Be1 Mg1 S2 in I-42d by DFT (r2SCAN) (remark: signs depend on the cell's orientation) => ionic Pockels coefficient r41 0.72 pm/V, ionic Pockels coefficient r63 0.71 pm/V
Al2 S5 Se1 Zn3 in R3 by DFT (r2SCAN) (remark: signs depend on the cell's orientation) => ionic Pockels coefficient r33 -0.22 pm/V